fluorinated monoclinic HfO2(-111) at a coverage of 18.3 F nm⁻², one impact of a neutral 25 eV He atom, incident along the normal, on a line that passes 1.14 Å from F 1.0 Å above the top and 1.30 Å from Hf 0.5 Å below the top, slab at 0 K, depths below the host's highest atom, negative above it
functional: r2SCAN molecular dynamics
remark: the slab is thin for this impact; one trajectory, not a mean
depth of the projectile (at 0.4 fs): -3.50 Å
depth of the projectile (at 2.2 fs): -2.85 Å
depth of the projectile (at 4.1 fs): -2.20 Å
depth of the projectile (at 6.1 fs): -1.56 Å
depth of the projectile (at 8.1 fs): -0.92 Å
depth of the projectile (at 10.2 fs): -0.32 Å

quartz (silica) (P3221), Pb replacing Si, charge -1, spin 1/2, about C1 symmetry, nucleus: O with 1 Si at 1.57 Å and 1 Pb at 2.11 Å, 2.11 Å from the atom with the most spin
functional: PBEsol on HSE06 geometries
isotropic ¹⁷O hyperfine coupling a: -62.3 MHz
axial ¹⁷O hyperfine coupling b (A∥ = a + 2b): -10.0 MHz
quadrupole coupling eQVzz/h of ¹⁷O: -4.41 MHz
net spin on the atom (in its Voronoi cell): 0.066 electrons

Si(110) with a single fluorine atom chemisorbed on each first-layer silicon atom, etch step (*Si)(*SiF)2SiF + H2O(g) → (*Si)(*SiF)2Si(OH) + HF(g) (H2O replacing F), 1.25 nm² cell
functional: RPBE//r2SCAN+rVV10
remark: not checked against measurements; includes a rearrangement after desorption
desorption energy of the gaseous product: -0.79 eV

F_O defect in a-Ga-Zn-O (Ga/Zn = 1/2), at an O site originally bonded to Ga at 1.77 Å, Zn at 1.90 Å, Zn at 1.96 Å
functional: DD-PBE0
remark: a learned potential made the glass; not checked against measurements; one site in one model; the ion has left its site, so it's more like an interstitial near a neutral vacancy
transition level below conduction band (+1/-1): 0.07 eV

(0001)-oriented α-Al2O3 with a hydroxylated surface (15.3 bridging OH sites/nm²), band of the Mo-F stretch of F bonded to Mo (one mode per cell) at the reacting site after the step O-H* + (O)2MoF4* → (O)3MoF3* + HF (earlier: MoF6 binds at O-H and loses F as HF, then the grafted group loses F as HF to another O-H), 1.4 nm² cell
functional: rev-vdW-DF2
remark: the product may have lower forms
mean length of the stretching bonds: 1.888 Å

amorphous GeSe, one H2 molecule
functional: transition-state theory on r2SCAN on r2SCAN+rVV10 geometries
remark: not checked against measurements; a learned potential made the glass; uncertain by an order of magnitude or more; a real film may be far more permeable; in some cells the top is approximate, as no saddle converged, or a lower path may be missing
log10 of the permeability in mol/(m s Pa) (dilute gas, 25 °C, median over 5 cells): -28.1
log10 of the permeability in mol/(m s Pa) (dilute gas, 200 °C, median over 5 cells): -22.5
log10 of the permeability in mol/(m s Pa) (dilute gas, 400 °C, median over 5 cells): -19.5

Ru2Al3 (I4/mmm), vacancy-mediated migration of Ir, on Ru's site, paired with a vacancy of Ru
functional: RPBE on r2SCAN geometries
remark: not checked against measurements
solute-vacancy binding energy (positive if they attract): 0.08 eV

clean nickel (111) surface, ordered monolayer of the thiol C12H23F3S (R-SH → RS* + ½ H2, R = 12,12,12-trifluorododecyl), 4.81 molecules per nm², 1 per cell
functional: rev-vdW-DF2
remark: this kind of calculation missed its lab check; such tilts were far too large
tilt of the tails from the surface normal: 34 degrees

zinc-blende ZnSe (F-43m), Cr on Zn's site, net spin 3 μB at charge +1 and 4 μB at charge 0
functional: HISS
remark: such values missed their lab check
emission width at 0 K (electron capture at charge +1): 0.21 eV

Cd/1H-WS2 free-standing monolayer with two adjacent top-face S monovacancies (one Cd atom)
functional: r2SCAN+rVV10
remark: not checked against measurements; assumes that the spin changes freely
barrier to pass through the sheet from where it lands (from above): 5.60 eV
barrier to pass through the sheet from where it lands (from below): 5.45 eV

GeH2F-SiH3 + CH3C(O)OOH reaction in water (Ge-Si bond oxidation, cluster model of SiGe), 3 further explicit waters, etchant at 1 mol/L, multistep oxidation
functional: ωB97M-V/C-PCM//B3LYP-D4
remark: this method missed its lab check; ωB97M-V's barriers for Ge and SiGe are far above those from measured etch rates
Gibbs energy barrier at 25 °C (largest rise from the reactants or any minimum reached first): 95.3 kJ/mol
log10 of the Eyring rate per bond in s⁻¹ (25 °C, 1 mol/L of etchant): -3.9

surface reaction Ni(tmeda)Cl2(a) + Al(CH3)3(a) → Ni(tmeda)Cl(a) + Al(CH3)3Cl(a) on a slab of Al-terminated Ni2Al3(10-11), tmeda: tetramethylethylenediamine
functional: rev-vdW-DF2
remark: this method puts whole depositions too far uphill
reaction energy (each species adsorbed separately): -0.29 eV

pristine AlN(10-10), ordered monolayer of the alcohol C10H5F17O (R-OH → RO* + H*, R = 1H,1H,2H,2H-perfluorodecyl, H* on a surface anion), 2.16 molecules per nm², 1 per cell
functional: BEEF-vdW on rev-vdW-DF2 geometries
remark: this kind of calculation missed its lab check; such changes were mostly too negative
change in work function on coating (the step in the vacuum level, with no band bending): -0.32 eV

Nb (niobium) (Im-3m), interstitial Cl atom, under 1 bar of Cl2, if no compound forms
functional: RPBE on rescaled r2SCAN geometries
remark: not checked against measurements
log10 of the solubility in Cl atoms per host atom (100 °C): -24.1
log10 of the solubility in Cl atoms per host atom (400 °C): -15.4
log10 of the solubility in Cl atoms per host atom (800 °C): -11.2

monoclinic zirconia (P21/c), N-Sc pair (N_{O}–Sc_{Zr}), in its lowest form at each charge
functional: DD-r2SCAN
remark: the pair may not be bound; not checked against measurements
relaxation volume (charge -2, Fermi level at the valence band top): 5.3 Å³
relaxation volume (charge -2, Fermi level at the conduction band bottom): 4.7 Å³
slope of the formation energy with tensile biaxial strain in the (001) plane (charge -2, Fermi level at the valence band top): -99 meV/%
slope of the formation energy with tensile strain under uniaxial stress along [100] (charge -2, Fermi level at the valence band top): -110 meV/%

Mg3CdTe4 (P-43m), As replacing Mg, an ordered alloy, with the pure elements as reservoirs
functional: HSE06
remark: not checked against measurements
formation energy with Fermi level in mid gap: 3.48 eV
most stable charge with Fermi level in mid gap: 1 e
formation energy with Fermi level at valence band top (charge +1): 2.10 eV
formation energy with Fermi level at valence band top (charge 0): 3.75 eV
formation energy with Fermi level at valence band top (charge -1): 5.81 eV
formation energy with Fermi level at valence band top (charge -2): 8.54 eV

diffusion of the interstitial B along the coincidence interface of C54 TiSi2(001) with Si-terminated 3C-SiC(111), matched at 3:7 surface cells, rotated by 10.7°, SiC strained by 1.6% and 1%, with a the shortest axis and c the longest
functional: RPBE
remark: the same calculation in r2SCAN missed its lab check; an idealized interface
migration barrier (along [110]): 1.68 eV
migration barrier (in the plane, perpendicular to [110]): 1.68 eV
migration barrier in the easiest direction minus the bulk's: 0.08 eV
migration barrier in the easiest direction minus the bulk's, plus the segregation energy: -0.36 eV

pristine Mo(110), band of the rock of CH3 bonded to Al (the lower in wavenumber of 2 such; one mode per cell) at the reacting site after the step AlMe2(OiPr) → AlMe(OiPr)* + Me*, 1.1 nm² cell
functional: r2SCAN+rVV10
remark: not checked against measurements; the product may have lower forms
infrared intensity (per cell, field normal to the surface): 0.1 km/mol